First-principles data

Q: What does DFT-PBEsol give for the monoclinic PdAuAg$_4$(100) surface (C2/m) (4.3 Å film)?
A: The specific surface energy is 1.23 J m⁻².

Q: What does DFT-r2SCAN give for Hf substituting for Cu (site 1 of 2) in kesterite Cu2ZnGeS4 (I-4) (1 in 10)?
A: The substitutional energy is 0.51 eV.

Task: estimate the SevenNet-0 (machine-learned potential) result for the point defect Li$_{Cu}$[0] in monoclinic Li$_5$CuO$_4$ (C2/m) (40-atom cell, from the pure elements).
Answer: E$_{form}$ 0.13 eV

Q: What does DFT-HSE06 give for the orthorhombic URuB$_4$(010) surface (Cmmm) (9.3 Å film)?
A: The calculated energy gap is 0.00 eV.